Simulation summary

zero-bias junction of w-Al0.86B0.14N(0001) with Ti-terminated TiN(111) on both sides, 8 cation planes thick, ordered alloy with zigzag chains of the rarer cation, rock-salt TiN strained to fit the film, single domain by TASK on r²SCAN+rVV10 geometries (remark: the same calculation in HSE06 missed its lab check; an interface reacted) -> n-type Schottky barrier with polarisation pointing away from the interface 2.36 eV, φBn at the interface where P points from the film into the electrode 2.96 eV, hole barrier height for polarization directed away from the interface 3.78 eV, depth of the valence-band maximum below the electrode Fermi level (P toward the interface) 3.18 eV
a shorted capacitor of polar (Pca21) ZrO2 (001) between Mo(110) electrodes, 8 cation planes thick, bcc Mo strained to fit the film, abrupt single-domain model, polarization counted from cubic fluorite, with 1/2 O removed and 1/2 F added for each outermost cation at its top interface, polarized toward the top interface by RPBE on r²SCAN+rVV10 geometries (remark: the same calculation in HSE06 missed its lab check) -> n-type Schottky barrier with polarisation pointing away from the interface 1.27 eV, φBn at the interface where P points from the film into the electrode 1.44 eV, hole barrier height for polarization directed away from the interface 2.67 eV, depth of the valence-band maximum below the electrode Fermi level (P toward the interface) 2.50 eV
TiC/o-HfO2/TiC stack in short circuit ((001)-oriented Pca2_1 film, C-terminated (111) electrodes), 8 cation planes thick, rock-salt TiC strained to fit the film, single domain, polarization counted from cubic fluorite by LDA on r²SCAN+rVV10 geometries (remark: the same calculation in HSE06 missed its lab check; an electrode reconstructed; an interface reacted) -> n-type Schottky barrier with polarisation pointing away from the interface 1.49 eV, φBn at the interface where P points from the film into the electrode 2.60 eV, hole barrier height for polarization directed away from the interface 2.92 eV, depth of the valence-band maximum below the electrode Fermi level (P toward the interface) 1.80 eV
polar tetragonal (P4mm) KNbO3(001) slab between the (001) faces of two short-circuited iridium electrodes, 16 cation planes thick, ending in NbO2 below and KO above, fcc Ir strained to fit the film, abrupt single-domain model, polarized toward the top interface, reached by spontaneous reversal from the opposite polarity by LDA on r²SCAN+rVV10 geometries (remark: the same calculation in HSE06 missed its lab check; sensitive to the k-mesh; a band edge is near the Fermi level in r2SCAN+rVV10, so carriers may spill into the film) -> n-type Schottky barrier with polarisation pointing away from the interface 0.11 eV, φBn at the interface where P points from the film into the electrode -0.17 eV, hole barrier height for polarization directed away from the interface 1.42 eV, depth of the valence-band maximum below the electrode Fermi level (P toward the interface) 1.70 eV
TiN/o-ZrO2/TiN stack in short circuit ((001)-oriented Pca2_1 film, Ti-terminated (111) electrodes), 8 cation planes thick, rock-salt TiN strained to fit the film, abrupt single-domain model, polarization counted from cubic fluorite, with 1/2 H added for each outermost cation at its top interface, polarized away from the top interface by RPBE on r²SCAN+rVV10 geometries (remark: the same calculation in HSE06 missed its lab check; a band edge is near the Fermi level in r2SCAN+rVV10, so carriers may spill into the film; electrons in the film probably pin an interface's barrier) -> n-type Schottky barrier with polarisation pointing away from the interface 0.62 eV, φBn at the interface where P points from the film into the electrode 0.23 eV, hole barrier height for polarization directed away from the interface 3.34 eV, depth of the valence-band maximum below the electrode Fermi level (P toward the interface) 3.74 eV
shorted wurtzite-Al0.67Sc0.33N (0001) capacitor with Mo(110) as the lower and Al(111) as the upper electrode, 8 cation planes thick, ordered alloy with zigzag chains of the rarer cation, bcc Mo and fcc Al strained to fit the film, abrupt single-domain model, polarized away from the top interface by HSE06 band edges on the r²SCAN+rVV10 line-up (remark: this method missed its lab check; an electrode reconstructed) -> n-type Schottky barrier with polarisation pointing away from the interface 1.34 eV, φBn at the interface where P points from the film into the electrode 1.80 eV, hole barrier height for polarization directed away from the interface 2.97 eV, depth of the valence-band maximum below the electrode Fermi level (P toward the interface) 2.52 eV
capacitor stack at 0 V (film: wurtzite Al0.67Sc0.33N (0001), both electrodes: Co (0001)), 8 cation planes thick, ordered alloy with zigzag chains of the rarer cation, hcp Co strained to fit the film, abrupt single-domain model by PBEsol with a finer k-mesh on r²SCAN+rVV10 geometries (remark: the same calculation in HSE06 missed its lab check; an electrode reconstructed) -> n-type Schottky barrier with polarisation pointing away from the interface 1.20 eV, φBn at the interface where P points from the film into the electrode 1.29 eV, hole barrier height for polarization directed away from the interface 1.62 eV, depth of the valence-band maximum below the electrode Fermi level (P toward the interface) 1.53 eV
metal-ferroelectric-metal stack of (111)-oriented Pca2_1 HfO2 and Au(111) electrodes at zero bias, 6 cation planes thick, fcc Au strained to fit the film, abrupt single-domain model, polarization counted from cubic fluorite by HSE06 band edges on the r²SCAN+rVV10 line-up (remark: this method missed its lab check; the electrode is strained by up to 7.7%; an electrode reconstructed) -> n-type Schottky barrier with polarisation pointing away from the interface 3.01 eV, φBn at the interface where P points from the film into the electrode 2.46 eV, hole barrier height for polarization directed away from the interface 3.10 eV, depth of the valence-band maximum below the electrode Fermi level (P toward the interface) 3.66 eV
a shorted capacitor of polar (Pca21) Hf0.5Zr0.5O2 (111) between Ir(111) electrodes, 6 cation planes thick, ordered alloy, fcc Ir strained to fit the film, abrupt single-domain model, polarization counted from cubic fluorite, with 1/2 O removed and 1/2 F added for each outermost cation at its top interface, polarized away from the top interface by HSE06 band edges on the r²SCAN+rVV10 line-up (remark: this method missed its lab check) -> n-type Schottky barrier with polarisation pointing away from the interface 2.25 eV, φBn at the interface where P points from the film into the electrode 2.68 eV, hole barrier height for polarization directed away from the interface 3.48 eV, depth of the valence-band maximum below the electrode Fermi level (P toward the interface) 3.05 eV
polar tetragonal (P4mm) BaTiO3(001) slab between the (001) faces of two short-circuited chromium electrodes, 16 cation planes thick, ending in TiO2 below and BaO above, bcc Cr strained to fit the film, abrupt single-domain model, polarized away from the top interface, reached by spontaneous reversal from the opposite polarity by PBEsol with a finer k-mesh on r²SCAN+rVV10 geometries (remark: the same calculation in HSE06 missed its lab check; carriers spilled into the film in r2SCAN+rVV10, so barriers and fields reflect a pinned band edge, not the interface; electrons in the film probably pin an interface's barrier) -> n-type Schottky barrier with polarisation pointing away from the interface -0.51 eV, φBn at the interface where P points from the film into the electrode 0.10 eV, hole barrier height for polarization directed away from the interface 2.35 eV, depth of the valence-band maximum below the electrode Fermi level (P toward the interface) 1.74 eV
orthorhombic (Pca2_1) HfO2(001) ferroelectric capacitor with W(110) electrodes at zero bias, 8 cation planes thick, bcc W strained to fit the film, abrupt single-domain model, polarization counted from cubic fluorite, with 1/2 O removed for each outermost cation at its top interface, polarized toward the top interface by HSE06 band edges on the r²SCAN+rVV10 line-up (remark: this method missed its lab check) -> n-type Schottky barrier with polarisation pointing away from the interface 2.16 eV, φBn at the interface where P points from the film into the electrode 1.91 eV, hole barrier height for polarization directed away from the interface 3.96 eV, depth of the valence-band maximum below the electrode Fermi level (P toward the interface) 4.21 eV
capacitor stack at 0 V (film: wurtzite Al0.67Sc0.33N (0001), both electrodes: Ru (0001)), 8 cation planes thick, ordered alloy with zigzag chains of the rarer cation, hcp Ru strained to fit the film, abrupt single-domain model, with 1/3 N added for each outermost cation at its top interface, polarized away from the top interface by PBEsol on r²SCAN+rVV10 geometries (remark: the same calculation in HSE06 missed its lab check) -> n-type Schottky barrier with polarisation pointing away from the interface 1.64 eV, φBn at the interface where P points from the film into the electrode 1.40 eV, hole barrier height for polarization directed away from the interface 1.11 eV, depth of the valence-band maximum below the electrode Fermi level (P toward the interface) 1.35 eV
a shorted capacitor of tetragonal (P4mm) KNbO3 (001) between TiN(001) electrodes, 16 cation planes thick, ending in NbO2 below and KO above, rock-salt TiN strained to fit the film, started as one domain, polarized toward the top interface, polarity named as it started by HSE06 band edges on the r²SCAN+rVV10 line-up (remark: this method missed its lab check; the electrode is strained by up to 6.0%; the film split into two opposed domains, so its polarization and field are only means; carriers spilled into the film in r2SCAN+rVV10, so barriers and fields reflect a pinned band edge, not the interface; rough, as the potential in the film isn't linear) -> n-type Schottky barrier with polarisation pointing away from the interface -0.09 eV, φBn at the interface where P points from the film into the electrode -0.39 eV, hole barrier height for polarization directed away from the interface 2.94 eV, depth of the valence-band maximum below the electrode Fermi level (P toward the interface) 3.25 eV
a shorted capacitor of wurtzite AlN (0001) between Pt(111) electrodes, 8 cation planes thick, fcc Pt strained to fit the film, abrupt single-domain model, with 1 N added for each outermost cation at its top interface, polarized away from the top interface by PBEsol with a finer k-mesh on r²SCAN+rVV10 geometries (remark: the same calculation in HSE06 missed its lab check; an electrode reconstructed) -> n-type Schottky barrier with polarisation pointing away from the interface 3.51 eV, φBn at the interface where P points from the film into the electrode 3.04 eV, hole barrier height for polarization directed away from the interface 0.70 eV, depth of the valence-band maximum below the electrode Fermi level (P toward the interface) 1.17 eV
metal-ferroelectric-metal stack of (001)-oriented Pca2_1 Hf0.5Zr0.5O2 and Rh(001) electrodes at zero bias, 8 cation planes thick, ordered alloy, fcc Rh strained to fit the film, abrupt single-domain model, polarization counted from cubic fluorite by PBEsol on r²SCAN+rVV10 geometries (remark: the same calculation in HSE06 missed its lab check; the electrode is strained by up to 6.2%; an electrode reconstructed) -> n-type Schottky barrier with polarisation pointing away from the interface 1.86 eV, φBn at the interface where P points from the film into the electrode 2.51 eV, hole barrier height for polarization directed away from the interface 2.18 eV, depth of the valence-band maximum below the electrode Fermi level (P toward the interface) 1.53 eV
polar tetragonal (P4mm) PbZr0.5Ti0.5O3(001) slab between the (001) faces of two short-circuited iridium electrodes, 16 cation planes thick, ending in (Zr,Ti)O2 below and PbO above, ordered alloy, fcc Ir strained to fit the film, abrupt single-domain model, polarized away from the top interface by HSE06 band edges on the r²SCAN+rVV10 line-up (remark: this method missed its lab check; a band edge is near the Fermi level in r2SCAN+rVV10, so carriers may spill into the film) -> n-type Schottky barrier with polarisation pointing away from the interface 1.75 eV, φBn at the interface where P points from the film into the electrode 0.52 eV, hole barrier height for polarization directed away from the interface 1.79 eV, depth of the valence-band maximum below the electrode Fermi level (P toward the interface) 3.02 eV
a shorted capacitor of polar (Pca21) Hf0.5Zr0.5O2 (001) between W(110) electrodes, 8 cation planes thick, ordered alloy, bcc W strained to fit the film, abrupt single-domain model, polarization counted from cubic fluorite, with Mg in place of all the outermost cations and 1 O removed for each outermost cation at its top interface, polarized away from the top interface by RPBE on r²SCAN+rVV10 geometries (remark: the same calculation in HSE06 missed its lab check; the film became distorted at an interface) -> n-type Schottky barrier with polarisation pointing away from the interface 2.48 eV, φBn at the interface where P points from the film into the electrode 1.73 eV, hole barrier height for polarization directed away from the interface 1.70 eV, depth of the valence-band maximum below the electrode Fermi level (P toward the interface) 2.45 eV
a shorted capacitor of wurtzite Al0.67Sc0.33N (0001) between Nb(111) electrodes, 8 cation planes thick, ordered alloy with zigzag chains of the rarer cation, bcc Nb strained to fit the film, abrupt single-domain model by PBEsol with a finer k-mesh on r²SCAN+rVV10 geometries (remark: the same calculation in HSE06 missed its lab check; the electrode is strained by up to 5.3%) -> n-type Schottky barrier with polarisation pointing away from the interface 0.87 eV, φBn at the interface where P points from the film into the electrode 0.66 eV, hole barrier height for polarization directed away from the interface 1.92 eV, depth of the valence-band maximum below the electrode Fermi level (P toward the interface) 2.13 eV
shorted ZrO2-based FeCAP (Pca21 phase, (001) orientation) with CoSi2(001) electrodes terminated by cobalt, 8 cation planes thick, fluorite-type CoSi2 strained to fit the film, abrupt single-domain model, polarization counted from cubic fluorite by PBEsol in Quantum ESPRESSO on r²SCAN+rVV10 geometries (remark: the same calculation in HSE06 missed its lab check) -> n-type Schottky barrier with polarisation pointing away from the interface 1.10 eV, φBn at the interface where P points from the film into the electrode 2.53 eV, depth of the valence-band maximum below the electrode Fermi level (P toward the interface) 1.34 eV
polar tetragonal (P4mm) PbTiO3(001) slab between the (001) faces of two short-circuited copper electrodes, 17 cation planes thick, ending in TiO2, fcc Cu strained to fit the film, abrupt single-domain model by HSE06 band edges on the r²SCAN+rVV10 line-up (remark: this method missed its lab check; the electrode is strained by up to 8.7%; carriers spilled into the film in r2SCAN+rVV10, so barriers and fields reflect a pinned band edge, not the interface) -> n-type Schottky barrier with polarisation pointing away from the interface 1.03 eV, φBn at the interface where P points from the film into the electrode -0.01 eV, hole barrier height for polarization directed away from the interface 1.83 eV, depth of the valence-band maximum below the electrode Fermi level (P toward the interface) 2.87 eV
TiC/o-Hf0.5Zr0.5O2/TiC stack in short circuit ((001)-oriented Pca2_1 film, Ti-terminated (111) electrodes), 8 cation planes thick, ordered alloy, rock-salt TiC strained to fit the film, abrupt single-domain model, polarization counted from cubic fluorite by spin-polarized r²SCAN+rVV10 on geometries relaxed without spin (remark: the same calculation in HSE06 missed its lab check; the film became distorted at an interface) -> n-type Schottky barrier with polarisation pointing away from the interface 0.81 eV, φBn at the interface where P points from the film into the electrode 0.36 eV
a shorted capacitor of tetragonal (P4mm) BaTiO3 (001) between Pt(001) electrodes, 17 cation planes thick, ending in BaO, fcc Pt strained to fit the film, abrupt single-domain model, with Ca in place of all the outermost cations at its top interface, polarized away from the top interface, reached by spontaneous reversal from the opposite polarity by TASK on r²SCAN+rVV10 geometries (remark: the same calculation in HSE06 missed its lab check) -> n-type Schottky barrier with polarisation pointing away from the interface 1.14 eV, φBn at the interface where P points from the film into the electrode 1.39 eV, hole barrier height for polarization directed away from the interface 1.49 eV, depth of the valence-band maximum below the electrode Fermi level (P toward the interface) 1.24 eV
a shorted capacitor of polar (Pca21) Hf0.5Zr0.5O2 (001) between Si-ended CoSi2(001) electrodes, 8 cation planes thick, ordered alloy, fluorite-type CoSi2 strained to fit the film, abrupt single-domain model, polarization counted from cubic fluorite, with 1/2 O added and 1/2 H added for each outermost cation at its top interface, polarized toward the top interface by PBEsol with a finer k-mesh on r²SCAN+rVV10 geometries (remark: the same calculation in HSE06 missed its lab check; the electrode is strained by up to 5.1%; an electrode reconstructed; electrons in the film probably pin an interface's barrier) -> n-type Schottky barrier with polarisation pointing away from the interface 1.13 eV, φBn at the interface where P points from the film into the electrode 0.35 eV, hole barrier height for polarization directed away from the interface 2.88 eV, depth of the valence-band maximum below the electrode Fermi level (P toward the interface) 3.66 eV
a shorted capacitor of polar (Pca21) Hf0.5Zr0.5O2 (001) between Ti-ended TiB2(0001) electrodes, 8 cation planes thick, ordered alloy, AlB2-type TiB2 strained to fit the film, abrupt single-domain model, polarization counted from cubic fluorite by LDA on r²SCAN+rVV10 geometries (remark: the same calculation in HSE06 missed its lab check; a band edge is near the Fermi level in r2SCAN+rVV10, so carriers may spill into the film; electrons in the film probably pin an interface's barrier) -> φBn at the interface where P points from the film into the electrode 0.15 eV
a shorted capacitor of polar (Pca21) Hf0.5Zr0.5O2 (001) between Ti-ended TiN(111) electrodes, 8 cation planes thick, ordered alloy, rock-salt TiN strained to fit the film, abrupt single-domain model, polarization counted from cubic fluorite, with W in place of all the outermost cations and 1 O added for each outermost cation at its top interface, polarized away from the top interface by TASK on r²SCAN+rVV10 geometries (remark: the same calculation in HSE06 missed its lab check; the film became distorted at an interface) -> n-type Schottky barrier with polarisation pointing away from the interface 2.61 eV, φBn at the interface where P points from the film into the electrode 0.55 eV, hole barrier height for polarization directed away from the interface 2.71 eV, depth of the valence-band maximum below the electrode Fermi level (P toward the interface) 4.78 eV
wurtzite Al0.67Sc0.33N(0001) film sandwiched between two Mo(110) electrodes under short-circuit boundary conditions, 8 cation planes thick, ordered alloy with zigzag chains of the rarer cation, at -1% biaxial strain, bcc Mo strained to fit the film, abrupt single-domain model by LDA on r²SCAN+rVV10 geometries (remark: the same calculation in HSE06 missed its lab check; the electrode is strained by up to 5.3%) -> n-type Schottky barrier with polarisation pointing away from the interface 0.76 eV, φBn at the interface where P points from the film into the electrode 0.65 eV, hole barrier height for polarization directed away from the interface 2.02 eV, depth of the valence-band maximum below the electrode Fermi level (P toward the interface) 2.13 eV
zero-bias junction of w-Ga0.67Sc0.33N(0001) with V-terminated VN(111) on both sides, 8 cation planes thick, ordered alloy with zigzag chains of the rarer cation, rock-salt VN strained to fit the film, single domain by PBEsol on r²SCAN+rVV10 geometries (remark: the same calculation in HSE06 missed its lab check; an interface reacted; rough, as the potential in the film isn't linear) -> n-type Schottky barrier with polarisation pointing away from the interface 0.94 eV, φBn at the interface where P points from the film into the electrode 0.96 eV, hole barrier height for polarization directed away from the interface 2.05 eV, depth of the valence-band maximum below the electrode Fermi level (P toward the interface) 2.03 eV
shorted capacitor of tetragonal (P4mm) PbZr0.5Ti0.5O3 (001) between Ru(0001) electrodes, 11 cation planes thick, ending in (Zr,Ti)O2, ordered alloy, hcp Ru strained to fit the film, abrupt single-domain model by PBEsol with a finer k-mesh on r²SCAN+rVV10 geometries (remark: the same calculation in HSE06 missed its lab check) -> n-type Schottky barrier with polarisation pointing away from the interface 0.73 eV, φBn at the interface where P points from the film into the electrode 0.48 eV, hole barrier height for polarization directed away from the interface 1.67 eV, depth of the valence-band maximum below the electrode Fermi level (P toward the interface) 1.92 eV
wurtzite Al0.67Sc0.33N(0001) film sandwiched between two Pt(111) electrodes under short-circuit boundary conditions, 8 cation planes thick, ordered alloy with zigzag chains of the rarer cation, fcc Pt strained to fit the film, single domain, with 1/3 O added for each outermost cation at its top interface, polarized away from the top interface by TASK on r²SCAN+rVV10 geometries (remark: the same calculation in HSE06 missed its lab check; an interface reacted) -> n-type Schottky barrier with polarisation pointing away from the interface 1.93 eV, φBn at the interface where P points from the film into the electrode 2.73 eV, hole barrier height for polarization directed away from the interface 2.13 eV, depth of the valence-band maximum below the electrode Fermi level (P toward the interface) 1.33 eV
a shorted capacitor of polar (Pca21) Hf0.5Zr0.5O2 (001) between Mo(110) electrodes, 8 cation planes thick, ordered alloy, bcc Mo strained to fit the film, abrupt single-domain model, polarization counted from cubic fluorite, with Ta in place of the metal of the electrode's first plane at its top interface, polarized away from the top interface by PBEsol with a finer k-mesh on r²SCAN+rVV10 geometries (remark: the same calculation in HSE06 missed its lab check) -> n-type Schottky barrier with polarisation pointing away from the interface 1.10 eV, φBn at the interface where P points from the film into the electrode 1.29 eV, hole barrier height for polarization directed away from the interface 2.95 eV, depth of the valence-band maximum below the electrode Fermi level (P toward the interface) 2.75 eV
metal-ferroelectric-metal stack of (111)-oriented Pca2_1 Hf0.5Zr0.5O2 and Pt(111) electrodes at zero bias, 6 cation planes thick, ordered alloy, fcc Pt strained to fit the film, abrupt single-domain model, polarization counted from cubic fluorite, with 1/2 N added for each outermost cation at its top interface, polarized toward the top interface by r²SCAN+rVV10 (remark: the same calculation in HSE06 missed its lab check; an electrode reconstructed) -> n-type Schottky barrier with polarisation pointing away from the interface 2.39 eV, φBn at the interface where P points from the film into the electrode 2.10 eV, hole barrier height for polarization directed away from the interface 2.22 eV, depth of the valence-band maximum below the electrode Fermi level (P toward the interface) 2.52 eV
wurtzite Al0.67Sc0.33N(0001) film sandwiched between two W(110) electrodes under short-circuit boundary conditions, 8 cation planes thick, ordered alloy with zigzag chains of the rarer cation, bcc W strained to fit the film, abrupt single-domain model, with 1/3 N removed for each outermost cation at its top interface, polarized away from the top interface by PBEsol on r²SCAN+rVV10 geometries (remark: the same calculation in HSE06 missed its lab check) -> n-type Schottky barrier with polarisation pointing away from the interface 0.73 eV, φBn at the interface where P points from the film into the electrode 1.21 eV, hole barrier height for polarization directed away from the interface 2.10 eV, depth of the valence-band maximum below the electrode Fermi level (P toward the interface) 1.63 eV